DFT results

## R-3m KNdS2(10-11) on P42/mnm SnO2(100)
r²SCAN+rVV10 results
work of separation: 0.769 J m⁻²
closest atomic contact across the interface: 2.42 Å
interface dipole Δ: -2.11 eV

## Pmmn Ag3Sn(001) on Pbam PbZrO3(011)
r²SCAN+rVV10 with HSE06 band edges results
remark: this method failed a lab check: a barrier's change between two metals on one substrate
Schottky barrier height for electrons: 0.802 eV
Schottky barrier height for holes: 2.73 eV

## orthorhombic barium zinc fluoride (010)/orthorhombic strontium pyroniobate (010) interface
r²SCAN+rVV10 results
work of separation: 0.673 J m⁻²
closest atomic contact across the interface: 2.44 Å
interface dipole Δ: 0.0230 eV

## fcc silver (110)/rhombohedral SrZrN2 (10-14) interface
r²SCAN+rVV10 results
closest atomic contact across the interface: 2.33 Å
interface dipole Δ: 1.84 eV

## Pmmn Ag3Sn(001) on Fm-3m Ag(100), fit 3
r²SCAN+rVV10 results
work of separation: 1.87 J m⁻²
closest atomic contact across the interface: 2.76 Å
Φ(Ag3Sn) − Φ(Ag): 0.150 eV

## AlAs0.3125Sb0.6875/GaAs0.3125Sb0.6875 on GaAs0.3125Sb0.6875(110)
HSE06+SOC results
conduction-band offset (GaAs0.3125Sb0.6875 minus AlAs0.3125Sb0.6875): -0.389 eV
valence-band offset (AlAs0.3125Sb0.6875 minus GaAs0.3125Sb0.6875): -0.427 eV
calculated band gap Eg of AlAs0.3125Sb0.6875: 1.41 eV
calculated band gap Eg of GaAs0.3125Sb0.6875: 0.598 eV

## film of gold (001) on baddeleyite-structured zirconia (001)
r²SCAN+rVV10 results
remark: this method failed a lab check: a work of adhesion's change between two substrates
work of separation: 0.790 J m⁻²
adhesion work (no more than twice the surface energy of the metal): 0.792 J m⁻²
Young contact angle θY: 116 deg

## R3m Ga3PO7(11-20) on Fm-3m KI(100)
r²SCAN+rVV10 with HSE06 band edges results
valence-band offset (Ga3PO7 minus KI): -0.922 eV
conduction-band offset (Ga3PO7 minus KI): -0.167 eV

## monoclinic gallium oxide (100) with a wurtzite-derived Mg2PN3 (100) overlayer
r²SCAN+rVV10 with HSE06 band edges results
valence-band offset (Mg2PN3 minus Ga2O3): 2.79 eV
conduction-band offset (Mg2PN3 minus Ga2O3): 3.77 eV

## tetragonal Y4Ga2O [I4/mmm, #139]
r2SCAN meta-GGA results
volume per atom: 23 Å3/atom

## Pm-3m LaB6(111) on F-43m GaAs(110)
r²SCAN+rVV10 with HSE06 band edges results
remark: this method failed a lab check: a barrier's change between two metals on one substrate
Schottky barrier height for electrons: 0.825 eV
Schottky barrier height for holes: 0.481 eV
expt.: LaB6 on GaAs: Schottky barrier for electrons 0.9 eV (approximate value, Au-capped LaB6 contact)

## trigonal tantalum hemicarbide (01-11)/tetragonal Sr2Nb5O9 (001) interface
r²SCAN+rVV10 results
work of separation: 2.09 J m⁻²
closest atomic contact across the interface: 2.12 Å
Φ(Ta2C) − Φ(Sr2Nb5O9): 1.58 eV

## β-ThCl4 (001)/cubic strontium titanate (100) interface
r²SCAN+rVV10 results
work of separation: 1.08 J m⁻²
closest atomic contact across the interface: 2.39 Å
interface dipole Δ: 1.61 eV

## tetragonal Ba2ZrO4 (110)/tetragonal copper indium diselenide (101) interface
r²SCAN+rVV10 results
work of separation: 1.10 J m⁻²
closest atomic contact across the interface: 2.08 Å
interface dipole Δ: -1.13 eV

## film of antimony (0001) on strontium hafnate (001)
r²SCAN+rVV10 results
interlayer distance at the interface: 1.94 Å

## cubic lead selenide (100) with a cubic LuNiSb (100) overlayer, lattice match 2
r²SCAN+rVV10 with HSE06 band edges results
valence-band offset (LuNiSb minus PbSe): 0.778 eV
conduction-band offset (LuNiSb minus PbSe): 0.811 eV

## R-3m Bi4Te3(10-14) on F-43m CdSe(111)A
r²SCAN+rVV10 results
work of separation: 0.453 J m⁻²
closest atomic contact across the interface: 2.96 Å
interface dipole Δ: -0.143 eV

## Y4Rh9Si5 [R-3m]
r2SCAN meta-GGA results
volume per atom: 16 Å3/atom

## orthorhombic Ag3Sn (100)/spinel zinc rhodium oxide (111)
r²SCAN+rVV10 with HSE06 band edges results
remark: this method failed a lab check: a barrier's change between two metals on one substrate
Schottky barrier height for electrons: 1.57 eV
Schottky barrier height for holes: 1.36 eV

## R32 Ni3Se2(10-11) on R32 Ni3S2(10-11), fit 2
r²SCAN+rVV10 results
work of separation: 0.928 J m⁻²
closest atomic contact across the interface: 2.15 Å
Φ(Ni3Se2) − Φ(Ni3S2): -0.0144 eV

## cubic Co3Si [Fm-3m, #225]
r2SCAN meta-GGA results
shear modulus μ: 102 GPa
Young's modulus: 266 GPa

## platinum diselenide/PtSSe vdW heterojunction
HSE06 with r²SCAN's spin-orbit shift results
calculated band gap Eg of PtSSe: 2.11 eV
calculated band gap Eg of PtSe2: 1.74 eV

## R-3m RbNdO2(10-14) on P63/mmc InSe(0001)
r²SCAN+rVV10 with HSE06 band edges results
remark: 4f levels left out
valence-band offset (RbNdO2 minus InSe): 0.238 eV
conduction-band offset (RbNdO2 minus InSe): 3.91 eV

## bilayer LaSe3
r²SCAN+rVV10 results
out-of-plane interlayer force constant per unit area: 54.8 GPa/nm
shear stiffness: 13.3 GPa/nm
interlayer gap between outermost atomic planes: 3.53 Å